Relaxed structures from a DFT study of interstitial C near the interface of amorphous Al2O3 on amorphous InGaZnO4

They can include metastable forms and reference structures, such as a clean host or a free molecule. Learned potentials proposed many of the starting structures, and made any amorphous part.

A periodic cell (Al52CGa20In20O158Zn20, charge +1, net moment 1 μB), relaxed in HSE06:
271
Lattice="11 0 0 0 11 0 0 0 25.6374" pbc="T T T"
O 7.593 9.471 0.222
O 0.283 9.917 0.231
Ga 8.32 3.765 0.303
In 2.603 3.959 0.501
O 5.704 7.191 0.625
Zn 6.956 0.241 0.679
Zn 3.563 0.556 0.687
In 9.427 9.088 1.042
Ga 5.704 5.311 1.069
O 9.002 5.341 1.062
In 10.976 6.142 1.148
In 3.594 7.525 1.074
O 1.412 7.722 1.124
O 5.865 3.237 1.172
O 3.853 5.402 1.299
O 9.108 2.692 1.6
Zn 0.017 2.901 1.623
O 3.361 9.831 1.613
O 0.42 0.971 1.726
O 3.095 2.217 1.654
Zn 1.482 9.658 1.819
O 0.955 4.489 2.179
O 5.851 0.31 2.351
O 9.681 7.553 2.51
O 8.816 10.599 2.45
Ga 5.827 2.135 2.573
O 6.403 5.577 2.852
Zn 8.464 5.83 2.911
Ga 10.381 0.309 3.071
O 4.312 7.711 3.079
Ga 2.875 2.031 3.45
Zn 8.88 2.883 3.502
O 0.43 9.748 3.481
In 4.283 9.892 3.496
O 1.078 6.726 3.721
O 7.179 2.11 3.83
O 4.625 2.701 3.893
Ga 10.767 8.001 3.938
Zn 5.018 4.705 3.973
Ga 1.381 4.885 3.965
In 7.379 10.931 4.098
O 2.951 0.382 4.209
O 9.365 4.575 4.224
Zn 2.891 7.14 4.258
In 6.035 7.342 4.288
O 1.672 3.03 4.357
O 6.042 9.396 4.424
O 10.142 1.486 4.465
O 3.247 5.213 4.596
O 7.936 6.929 4.961
Zn 1.617 10.177 5.031
O 2.994 8.838 5.145
O 8.763 10.096 5.447
Ga 5.757 2.446 5.484
O 6.203 4.253 5.548
Zn 0.183 2.973 5.658
O 10.681 8.192 5.738
O 6.569 0.892 5.914
O 0.9 4.93 5.895
In 8.306 5.04 5.905
O 5.131 6.846 6.17
In 9.793 0.557 6.43
In 2.831 4.111 6.408
In 8.673 8.265 6.508
O 4.19 2.423 6.617
Zn 0.334 6.586 6.666
O 0.848 10.779 6.731
In 3.898 8.284 6.944
Zn 2.793 0.946 7.04
O 9.811 2.619 7.046
O 1.575 2.569 7.181
Zn 5.748 5.374 7.35
O 9.456 6.355 7.283
O 4.21 10.383 7.301
O 1.754 7.716 7.604
In 6.395 10.852 7.648
O 7.536 4.489 7.777
O 7.099 8.866 7.78
Ga 0.812 9.326 7.885
O 8.47 0.459 8.107
O 4.046 4.581 8.13
In 8.144 2.592 8.462
O 6.128 1.921 8.627
Ga 4.425 2.674 8.552
O 10.162 9.082 8.715
In 0.29 2.997 8.77
Zn 8.794 5.566 8.925
O 3.337 1.146 9.069
O 4.275 8.295 9.06
Ga 3.906 10.199 9.175
O 1.996 9.749 9.339
O 6.009 6.033 9.402
O 9.511 3.833 9.644
Zn 2.111 7.638 9.572
In 6.393 8.143 9.584
O 10.99 1.158 9.681
O 5.67 10.44 9.874
In 9.411 10.893 9.915
Ga 4.441 5.247 10.047
Zn 1.711 0.518 10.11
O 1.685 3.858 10.051
O 8.342 7.075 10.18
Ga 9.991 7.954 10.271
O 4.508 3.384 10.362
O 0.41 6.843 10.375
Zn 6.183 1.351 10.523
O 8.14 1.502 10.556
O 3.075 6.415 10.691
Ga 2.914 3.007 11.233
Zn 7.075 5.675 11.213
O 9.923 9.458 11.393
In 1.114 5.238 11.555
O 2.278 1.373 11.733
In 9.18 2.865 11.655
Ga 4.239 7.477 11.732
O 5.937 8.409 11.803
O 3.413 9.325 11.774
O 5.237 5.794 11.86
Zn 5.141 10.335 12.043
O 5.311 1.238 12.21
O 8.108 4.536 12.319
O 10.993 3.382 12.355
O 2.776 4.249 12.569
O 10.243 0.789 12.851
Ga 0.963 1.489 12.973
O 8.871 7.364 12.972
Ga 10.655 9.895 13.092
O 0.826 8.323 13.35
Zn 4.378 4.856 13.407
C 7.907 7.688 13.429
Ga 2.509 9.208 13.355
O 0.378 5.6 13.493
O 4.059 7.604 13.588
Ga 5.985 2.009 13.69
O 7.857 2.166 13.71
Ga 5.876 8.336 13.8
O 1.41 10.726 13.868
O 5.927 3.822 13.98
Al 7.766 4.092 14.016
Al 0.066 3.984 14.142
O 6.016 10.12 14.068
O 1.047 2.526 14.399
Al 0.609 6.976 14.492
O 9.523 9.893 14.545
O 9.414 3.816 14.848
In 9.262 1.046 14.85
O 7.477 5.625 15.024
O 3.071 9.211 15.147
O 5.342 1.457 15.375
O 4.161 5.647 15.364
Al 3.68 7.468 15.437
O 2.014 6.694 15.464
O 10.199 7.187 15.515
O 5.718 7.562 15.496
Al 1.891 10.402 15.704
Al 6.111 10.882 15.664
O 3.091 3.375 15.882
Al 5.851 5.681 15.907
O 0.671 4.276 16.028
Al 9.844 8.912 15.964
Al 1.427 2.511 16.128
Al 2.467 5.026 16.058
Al 8.656 6.451 16.128
O 7.768 0.269 16.204
O 2.229 0.964 16.319
O 10.515 1.862 16.44
Al 4.617 2.738 16.448
O 8.252 8.217 16.413
O 0.43 9.619 16.407
Al 9.797 3.536 16.682
O 5.776 4.078 16.806
O 5.523 9.724 16.852
Al 6.586 8.226 17.01
O 8.946 5.094 17.219
O 8.076 2.762 17.25
O 3.858 7.637 17.327
O 6.737 6.345 17.426
Al 7.302 4.28 17.678
O 2.698 10.124 17.702
Al 7.882 1.101 17.781
O 2.467 5.23 17.824
O 4.295 1.889 17.944
Al 4.165 9.277 17.884
O 1.534 2.569 18.061
Al 0.949 9.554 18.141
Al 2.626 1.015 18.169
Al 2.705 6.844 18.42
O 10.328 3.489 18.505
O 1.352 7.912 18.587
O 6.485 0.501 18.671
O 9.326 0.785 18.746
Al 10.885 1.774 18.688
Al 1.158 4.29 18.673
O 10.21 9.077 18.677
O 0.874 0.204 18.843
O 6.771 8.468 18.766
O 0.124 5.719 18.949
Al 7.227 6.75 19.201
Al 9.472 5.01 19.269
Al 10.69 7.416 19.339
O 7.498 4.689 19.381
O 8.957 6.791 19.367
Al 5.111 1.468 19.498
O 4.553 9.303 19.648
Al 9.476 10.303 19.704
Al 6.38 9.943 19.835
O 3.336 0.837 19.899
O 3.478 6.702 19.987
O 1.917 4.223 20.353
O 5.958 6.349 20.368
O 0.468 1.917 20.461
O 5.982 2.767 20.469
O 7.988 10.183 20.543
Al 0.982 0.195 20.745
Al 6.158 4.585 20.822
Al 4.868 7.733 20.777
O 2.044 9.733 20.849
O 5.56 0.318 20.899
O 9.794 4.669 20.985
Al 3.747 10.415 20.98
Al 2.969 5.449 21.108
O 0.108 7.451 21.056
O 10.437 10.409 21.124
Al 1.327 2.989 21.497
O 6.224 8.754 21.464
O 4.395 4.544 21.663
Al 6.608 1.631 21.833
Al 1.661 8.164 21.802
Al 0.078 5.758 21.856
O 3.627 8.281 22.006
O 1.851 6.282 22.179
Al 7.599 9.604 22.166
O 8.264 2.331 22.26
O 7.192 4.842 22.321
Al 8.866 4.181 22.417
O 1.02 0.471 22.547
O 2.715 2.439 22.509
O 0.5 3.992 22.652
O 3.87 10.92 22.776
Al 4.163 3.34 22.936
Al 10.616 10.248 22.9
O 6.996 0.094 23.016
O 9.074 9.071 23.004
O 5.618 2.362 23.141
O 9.796 5.922 23.115
Al 2.484 0.847 23.325
O 0.78 8.866 23.287
O 5.046 6.469 23.552
Al 4.164 7.935 23.637
Al 6.585 5.769 23.714
Al 5.359 10.847 23.75
Al 9.297 7.455 23.772
Al 8.717 1.724 23.878
O 10.008 0.533 24.19
O 9.337 3.533 24.194
O 7.594 7.17 24.186
O 5.384 9.138 24.245
Al 0.122 3.934 24.336
O 4.083 3.473 24.694
O 2.851 8.062 24.769
O 2.16 0.534 24.98
Al 5.734 2.641 25.034
Al 1.062 8.402 25.019
O 6.708 4.621 25.099
O 5.214 0.812 25.243
O 7.52 1.962 25.183
O 1.022 5.136 25.222
O 10.291 7.666 25.227
Al 6.575 8.227 25.192
O 0.597 2.573 25.334
Al 0.454 0.75 25.504

A periodic cell (Al104CGa40In40O316Zn40, charge +2), relaxed in HSE06:
541
Lattice="11 11 0 -11 11 0 0 0 25.6374" pbc="T T T"
O -3.425 9.47 0.219
O 7.576 9.463 0.218
O 0.262 9.908 0.228
O 0.263 20.914 0.229
Ga -2.696 3.753 0.298
Ga -2.687 14.755 0.292
In 2.587 3.953 0.496
In 2.593 14.957 0.48
O -5.303 7.201 0.629
O 5.7 7.19 0.645
Zn 6.922 11.23 0.647
Zn -4.078 11.234 0.669
Zn 3.545 11.545 0.666
Zn -7.461 11.561 0.67
Ga -5.307 5.318 1.046
In -1.595 9.077 1.038
In -1.591 20.08 1.034
O -2.01 5.325 1.069
In -0.042 6.132 1.141
In -7.419 7.525 1.055
In 3.581 7.518 1.064
O 1.393 7.711 1.123
Ga -5.312 16.306 1.072
O -2.009 16.33 1.062
In -0.038 17.139 1.135
O 1.398 18.72 1.11
O -5.16 14.231 1.178
O 5.847 14.228 1.157
O 3.836 5.397 1.302
O 3.843 16.401 1.282
O -1.914 2.684 1.609
Zn -0.005 2.896 1.611
O -7.662 9.841 1.606
O 3.343 9.813 1.592
O 3.067 13.211 1.627
O -1.91 13.683 1.599
Zn 0 13.889 1.608
O 0.399 0.967 1.722
O 0.398 11.958 1.72
O -7.931 13.215 1.659
Zn 1.463 9.65 1.812
Zn -9.537 9.652 1.813
O 0.928 4.48 2.188
O 0.927 15.478 2.172
O 5.832 11.289 2.33
O -5.171 11.306 2.351
O -1.343 7.539 2.51
O -2.205 10.577 2.466
O 8.809 10.575 2.468
Ga 5.818 13.114 2.549
O -1.342 18.543 2.506
Ga -5.194 13.129 2.579
O -4.613 5.578 2.836
Zn -2.554 5.81 2.912
O -4.617 16.571 2.864
Zn -2.553 16.81 2.906
O -6.71 7.718 3.057
O 4.299 7.702 3.077
Ga -0.639 11.297 3.066
Ga 10.372 11.302 3.072
Ga 2.858 13.023 3.422
Zn -2.139 2.873 3.511
O 0.403 9.727 3.477
In -6.746 9.894 3.488
In 4.277 9.882 3.466
Ga -8.152 13.027 3.454
Zn -2.142 13.866 3.497
O 0.417 20.741 3.481
O 1.053 6.709 3.726
O 1.068 17.723 3.7
O -3.841 13.094 3.837
O 7.164 13.079 3.81
Ga -0.259 7.982 3.939
O -6.397 13.69 3.903
O 4.611 13.676 3.861
Zn 4.995 15.685 3.934
Ga 1.361 15.879 3.946
Ga -0.245 18.99 3.925
Ga 1.352 4.872 3.978
Zn -6.005 15.696 3.986
In -3.642 10.924 4.109
In 7.378 10.916 4.1
O 2.926 11.359 4.146
Zn 2.87 7.125 4.24
O -8.083 11.378 4.212
O -1.668 15.56 4.225
Zn 2.887 18.122 4.249
O -1.685 4.563 4.256
In -4.989 7.34 4.251
In 6.023 7.337 4.285
O 1.643 3.019 4.373
O -4.985 9.395 4.419
O 6.027 9.393 4.419
O 1.661 14.013 4.353
O -0.878 1.461 4.482
O -0.878 12.471 4.462
O 3.221 16.189 4.541
O 3.217 5.198 4.608
O -3.106 6.926 4.969
Zn -9.412 10.168 5.048
Zn 1.608 10.183 5.001
O -3.094 17.912 4.992
O -8.036 8.833 5.119
O 2.96 8.824 5.125
O -2.265 10.1 5.475
O 8.74 10.072 5.472
Ga -5.272 13.44 5.502
Ga 5.73 13.422 5.469
O 6.16 15.236 5.506
Zn 0.145 13.971 5.647
O -4.814 15.243 5.553
Zn 0.162 2.952 5.682
O -0.384 8.14 5.736
O -0.343 19.166 5.721
O 0.864 4.919 5.918
In -2.774 5.039 5.919
O -4.459 11.887 5.93
O 6.608 11.901 5.923
O 0.879 15.923 5.868
In -2.7 16.017 5.92
O 5.09 6.841 6.146
O -5.938 6.852 6.097
In 2.807 15.04 6.338
In 2.802 4.108 6.429
In -1.236 11.569 6.447
In -2.37 8.256 6.523
In 9.777 11.525 6.453
In -2.329 19.238 6.528
O 4.161 13.326 6.556
O -6.829 13.434 6.638
Zn 0.238 6.552 6.702
O 0.818 10.764 6.689
Zn 0.35 17.589 6.661
O -10.181 10.75 6.752
In -7.112 8.314 6.911
In 3.854 8.273 6.92
Zn 2.758 11.945 7.042
O -1.253 13.626 7.012
O -1.203 2.576 7.065
Zn -8.214 11.954 7.069
O 1.552 2.565 7.212
O 4.169 10.376 7.245
O 1.514 13.54 7.156
Zn -5.377 5.386 7.332
O -6.833 10.408 7.283
Zn -5.267 16.389 7.346
O -1.534 17.336 7.285
O -1.648 6.338 7.351
O 1.701 7.706 7.591
In 6.382 10.828 7.63
O 1.752 18.728 7.612
O -3.552 4.401 7.742
In -4.617 10.839 7.662
O -3.936 8.839 7.783
O 7.086 8.836 7.781
O -3.482 15.493 7.781
Ga 0.793 9.33 7.854
O 3.988 15.491 7.99
Ga 0.831 20.329 7.96
O 4.027 4.599 8.12
O 8.465 11.417 8.13
O -2.555 11.457 8.119
In 8.104 13.544 8.469
In -2.877 13.597 8.496
Ga 4.421 13.71 8.517
O -0.877 9.09 8.626
O 6.098 12.888 8.616
Ga -6.58 13.689 8.583
O -4.886 12.935 8.665
O -0.835 20.075 8.739
In 0.236 3.001 8.792
In 0.287 14.02 8.784
Zn -2.204 16.558 8.932
Zn -2.493 5.519 8.977
O -6.774 8.331 9.007
O 4.213 8.305 9.02
Ga 3.884 10.219 9.111
O -7.649 12.149 9.085
O 3.334 12.157 9.064
O -5.065 6.092 9.22
Ga -7.093 10.217 9.184
O 5.989 6.073 9.344
O 1.972 9.764 9.308
O -8.998 9.779 9.378
O -0.013 12.105 9.531
O -1.569 3.81 9.64
Zn 2.095 7.658 9.562
In -4.686 8.127 9.599
In 6.332 8.167 9.596
O -1.497 14.818 9.616
Zn 2.273 18.586 9.569
O -0.01 1.141 9.666
O -5.276 10.399 9.774
O 5.665 10.41 9.763
In -1.619 10.942 9.939
In 9.413 10.889 9.95
O 1.614 3.906 10.05
Ga 4.428 5.287 10.036
O 1.693 14.874 10.021
Ga -1.081 7.922 10.098
Zn -9.274 11.548 10.135
Zn 1.687 11.526 10.105
O -2.722 7.067 10.197
O -2.63 18.065 10.183
O 4.544 14.412 10.341
Ga 4.718 16.274 10.315
Ga -0.969 18.939 10.296
O 0.369 6.883 10.365
O -6.558 14.426 10.363
O 0.517 17.912 10.401
Zn -4.818 12.248 10.544
Zn 6.143 12.262 10.509
O -2.873 12.529 10.559
O 8.105 12.469 10.563
O 3.039 6.435 10.682
O 3.264 17.428 10.742
Ga 2.906 14.007 11.181
Zn -3.924 16.668 11.185
Ga 2.857 3.091 11.254
O -1.281 9.385 11.271
O -1.127 20.449 11.407
In 1.025 5.264 11.567
In 1.214 16.307 11.593
In -1.876 2.865 11.663
O -8.732 12.439 11.733
O 2.199 12.396 11.711
In -1.789 13.837 11.747
O 5.233 5.799 11.778
Ga 4.173 7.476 11.769
O 5.838 8.463 11.758
O -7.528 9.383 11.817
Ga -6.695 7.504 11.935
O -5.041 8.471 11.93
O 3.261 9.244 11.89
O -5.514 5.903 11.98
Zn -3.466 6.281 11.96
Zn 4.955 10.308 12.221
O -5.682 12.232 12.233
O 5.242 12.189 12.186
O -0.032 3.36 12.335
O -0.062 14.715 12.28
O -2.941 15.523 12.302
O -2.815 4.548 12.411
Zn -5.905 10.337 12.364
O 2.881 15.257 12.493
O 2.724 4.344 12.582
O 10.205 11.791 12.835
O -0.865 12.097 12.779
Ga 0.941 1.46 12.968
O -2.141 18.341 12.998
Ga -1.239 8.939 13.054
Ga 0.944 12.348 13.05
Ga -0.399 20.905 13.127
O -2.691 7.739 13.207
Ga -8.554 9.089 13.318
Ga 2.147 9.269 13.332
Zn 4.359 4.962 13.405
O 0.547 8.245 13.353
Zn 4.38 15.912 13.427
C -3.133 18.632 13.414
O 0.701 19.354 13.41
O 0.234 5.576 13.499
O 3.416 18.375 13.509
O 4.192 7.398 13.611
O 0.642 16.653 13.616
Ga 5.921 13.001 13.653
Ga -5.033 13.078 13.691
O 7.796 13.126 13.663
Ga 5.873 8.272 13.82
Ga -4.297 8.428 13.771
O -9.609 10.722 13.819
O -3.182 13.24 13.777
Al -3.256 4.036 14.042
O 1.472 10.83 13.984
O 5.897 14.802 13.973
O -5.12 14.889 13.979
Al -3.247 15.132 14.02
Al 0.018 3.938 14.129
O 5.948 10.072 14.074
O -4.726 10.179 14.068
Al 0.074 15.057 14.071
O 1.051 13.604 14.319
O 1.006 2.495 14.399
Al 0.525 6.906 14.543
O -1.502 9.925 14.551
O 9.484 9.938 14.592
Al 0.669 18.032 14.61
In -1.694 12.062 14.775
O -1.564 14.926 14.822
O -1.613 3.67 14.867
In 9.233 12.086 14.859
O -3.521 5.561 15.025
O 2.948 9.106 15.045
O -3.541 16.656 15.037
O -7.862 9.278 15.086
O -5.234 7.61 15.231
Al -7.309 7.517 15.332
O 5.293 12.444 15.341
O 4.157 16.695 15.345
O 1.987 6.634 15.402
Al 3.643 7.44 15.412
O -5.654 12.468 15.363
O 4.14 5.633 15.451
O 5.709 7.563 15.545
O -0.808 18.206 15.547
O -0.817 7.218 15.605
Al -9.093 10.42 15.621
Al 1.923 10.417 15.729
Al -4.805 10.935 15.664
Al 6.076 10.881 15.655
O 2.006 17.799 15.7
Al -5.149 5.685 15.834
O 3.083 14.418 15.849
O 3.071 3.357 15.871
Al -5.165 16.688 15.941
O 0.635 4.263 16.013
Al -1.186 8.966 16.012
Al -1.158 19.933 15.995
Al 1.409 2.5 16.126
Al 2.457 5.004 16.059
Al -2.395 6.484 16.09
Al 1.415 13.539 16.073
O 0.677 15.289 16.096
Al 2.46 16.069 16.078
Al -2.343 17.467 16.137
O -3.161 11.307 16.212
O 7.723 11.294 16.191
O -8.782 11.958 16.304
O 2.249 12.007 16.311
O -2.809 8.258 16.361
O 0.412 9.667 16.407
O -0.472 12.895 16.375
Al -6.387 13.745 16.436
Al 4.597 13.755 16.412
O -2.763 19.232 16.42
O 0.469 20.615 16.361
O -0.481 1.845 16.499
Al -1.206 3.535 16.693
Al -1.169 14.575 16.652
O -5.465 9.761 16.791
O -5.22 15.071 16.818
O 5.766 15.088 16.762
Al -4.484 8.232 16.934
O 5.498 9.732 16.857
Al 6.577 8.232 17.022
O -2.078 5.106 17.188
O -2.901 13.796 17.244
O -2.05 16.116 17.231
O -4.306 6.394 17.345
O 3.801 7.649 17.311
O -7.019 7.67 17.283
O 8.068 13.758 17.256
O -4.269 17.34 17.453
Al -3.713 4.277 17.632
O 2.687 10.134 17.637
O -8.275 10.14 17.705
Al -3.691 15.295 17.683
O 2.425 5.232 17.818
Al -3.085 12.142 17.774
Al 7.863 12.098 17.775
O 2.53 16.227 17.847
Al -6.8 9.317 17.852
Al 4.141 9.273 17.879
O -6.711 12.892 17.928
O 4.305 12.92 17.924
O 1.53 2.574 18.051
Al 0.93 9.574 18.12
Al 2.63 12.055 18.142
O 1.537 13.577 18.061
Al 0.983 20.56 18.091
Al -8.376 12.018 18.152
Al 2.758 17.881 18.34
Al 2.668 6.847 18.41
O -0.685 3.5 18.504
O -0.665 14.5 18.498
Al -0.131 1.762 18.632
O 1.329 7.936 18.587
O -0.823 9.094 18.635
Al 1.168 15.311 18.628
O 1.387 18.928 18.566
O -0.784 20.076 18.608
Al 1.13 4.286 18.675
O -4.266 8.49 18.712
O -4.5 11.533 18.651
O 6.472 11.5 18.669
O 9.308 11.768 18.73
Al -0.095 12.8 18.7
O 6.752 8.471 18.776
O -10.13 11.199 18.818
O 0.882 11.209 18.848
O -1.654 11.816 18.752
O 0.106 5.732 18.949
O 0.129 16.736 18.907
Al -3.804 6.778 19.143
Al -1.557 5.032 19.236
Al -1.517 16.026 19.245
Al -3.769 17.751 19.21
O -3.538 4.72 19.329
O -2.071 6.813 19.322
Al -0.336 7.432 19.317
Al -0.287 18.425 19.301
O -3.504 15.704 19.391
O -2.037 17.81 19.367
Al -5.888 12.49 19.478
Al 5.111 12.487 19.476
O -6.445 9.342 19.631
O 4.531 9.312 19.642
Al -1.527 10.322 19.685
Al 9.474 10.28 19.67
Al -4.62 9.962 19.801
Al 6.367 9.952 19.827
O 3.345 11.849 19.865
O -7.67 11.869 19.893
O 3.483 17.737 19.946
O 3.46 6.7 19.969
O 1.895 4.22 20.349
O -5.045 6.375 20.345
O 1.901 15.243 20.334
O 0.446 1.912 20.431
O 5.95 6.363 20.379
O -3.015 10.189 20.521
O 7.987 10.167 20.524
O 0.469 12.917 20.471
O -5.031 13.788 20.463
O 5.982 13.783 20.454
Al -6.141 7.76 20.741
Al -10.03 11.197 20.714
Al 0.973 11.195 20.743
Al 4.846 7.74 20.764
O -8.948 9.752 20.846
Al -4.848 15.599 20.817
Al 6.15 15.609 20.792
O 2.051 9.743 20.855
O -5.437 11.34 20.882
O 5.553 11.335 20.893
O -1.247 4.693 20.959
O 0.082 7.468 21.038
Al -7.253 10.448 20.954
Al 3.745 10.446 20.957
O -1.2 15.681 20.967
O 0.116 18.464 21.025
Al 2.949 5.449 21.094
O -0.568 10.397 21.11
Al 2.964 16.476 21.056
O -0.564 21.384 21.092
O -4.785 8.771 21.446
Al 1.298 2.978 21.481
O 6.194 8.775 21.467
Al 1.326 14.013 21.478
O 4.384 15.564 21.636
O 4.379 4.559 21.667
Al 0.046 5.765 21.822
Al 1.646 8.162 21.79
Al -4.405 12.648 21.818
Al 6.596 12.648 21.818
Al 0.079 16.772 21.832
Al 1.665 19.174 21.776
O 3.605 8.237 22.009
O -7.375 8.272 21.993
Al -3.41 9.616 22.143
Al 7.59 9.609 22.149
O 1.815 6.272 22.159
O -2.745 13.34 22.247
O 1.852 17.29 22.154
O -3.821 4.847 22.304
O 8.256 13.336 22.251
O -3.812 15.846 22.32
Al -2.143 4.184 22.403
Al -2.132 15.191 22.397
O -10.005 11.481 22.525
O 1.003 11.46 22.549
O -8.311 13.45 22.51
O 2.708 13.439 22.491
O 0.444 3.973 22.63
O 0.494 14.998 22.645
O -7.138 10.934 22.759
O 3.858 10.918 22.761
Al -0.398 10.241 22.888
Al -6.856 14.345 22.93
Al 4.151 14.357 22.91
Al -0.393 21.245 22.872
O -1.942 9.074 22.993
O 9.062 9.071 22.991
O -4.009 11.105 23.007
O 6.989 11.098 23.009
O -1.216 5.923 23.103
O -5.396 13.371 23.135
O 5.608 13.379 23.126
O -1.204 16.931 23.096
O 0.76 8.854 23.282
Al -8.537 11.847 23.305
Al 2.47 11.848 23.312
O 0.771 19.868 23.273
O -5.965 6.465 23.582
O 5.039 6.46 23.602
Al -6.846 7.933 23.622
Al 4.148 7.921 23.636
Al -4.422 5.768 23.702
Al 5.347 10.836 23.728
Al -5.651 10.852 23.733
Al -4.42 16.76 23.718
Al -1.715 7.457 23.758
Al -1.712 18.457 23.758
Al -2.305 12.719 23.863
Al 8.699 12.718 23.866
O -1.686 3.533 24.197
O -3.416 7.168 24.181
O -5.628 9.143 24.232
O 5.365 9.132 24.245
O -1.012 11.529 24.183
O 9.993 11.529 24.177
O -1.676 14.536 24.186
O -3.412 18.162 24.188
Al 0.101 3.928 24.321
Al 0.11 14.929 24.323
O -6.934 14.469 24.692
O 4.068 14.477 24.673
O 2.832 8.052 24.767
O 2.84 19.069 24.758
Al 1.043 8.393 25.013
O -8.862 11.531 24.963
O 2.141 11.526 24.967
Al -5.28 13.644 25.029
Al 5.716 13.64 25.014
Al 1.049 19.405 25.003
O -4.301 4.622 25.095
O -4.304 15.613 25.107
O 1.007 5.123 25.218
O -0.729 7.658 25.224
Al -4.441 8.227 25.177
Al 6.558 8.215 25.186
O -5.801 11.812 25.235
O 5.195 11.809 25.22
O -3.495 12.964 25.177
O 7.503 12.955 25.175
O 1.01 16.129 25.217
O -0.722 18.664 25.219
O 0.575 2.569 25.329
O 0.579 13.566 25.325
Al 0.432 0.745 25.491
Al 0.433 11.741 25.489
